First-principles data

r2SCAN+rVV10 predicts that BaLiHTe (01-11) in P3m1, no. 156 has a surface formation energy of 0.69 J m-2.
r²SCAN predicts that Al12Os (310) in Im-3, no. 204 has a surface formation energy of 1.20 J m-2.
r2SCAN+rVV10 predicts that CaKI3 (011) in Cmcm, no. 63 has a surface formation energy of 0.27 J m-2.
r2SCAN+D4 gives the (0001) surface of 2H-MoS2 in P63/mmc a surface formation energy of 0.15 J m-2.
r²SCAN gives MgYGeCl (11-20) in P3m1, no. 156 a surface formation energy of 0.87 J m-2.
r²SCAN predicts that Ni2CaSi2 (103) in I4/mmm, no. 139 (spin-paired calculation) has a surface formation energy of 1.33 J m-2.
r2SCAN+rVV10 predicts that MgTl2S2 (010) in Ibam, no. 72 has a surface formation energy of 0.26 J m-2.
GGA-PBE gives ZnBaGe (10-12) in P-6m2, no. 187 a surface formation energy of 0.65 J m-2.
GGA-PBE gives Mo3P (110) in I-42m, no. 121 a surface formation energy of 1.72 J m-2.
r²SCAN predicts that Ir3Pa2Ba (010) in Cmcm, no. 63 has a surface formation energy of 0.19 J m-2.
r2SCAN+rVV10 gives Zn3K2O4 (110) in C2/c, no. 15 a surface formation energy of 0.63 J m-2.
r2SCAN+rVV10 gives the (100) surface of Cu2CdI4 in I-42m a surface formation energy of 0.25 J m-2.
r²SCAN predicts that IrRuCaSi2 (001) in I-4m2, no. 119 (another termination) has a surface formation energy of 1.32 J m-2.
GGA-PBE gives InLa3B (211) in Pm-3m, no. 221 a surface formation energy of 0.72 J m-2.
r²SCAN gives the (31-1) surface of Ba2Pd2Zn in C2/c a surface formation energy of 0.52 J m-2.
r2SCAN+rVV10 predicts that the (010) surface of YAu in Cmcm has a surface formation energy of 1.23 J m-2.